First-principles data

Crystal, Space group, Case, Functional, Surface energy [J/m2]
rhombohedral TiHf2NbC4(11-20) slab, R3m, 8.0-Å-thick slab, r2SCAN, 3.62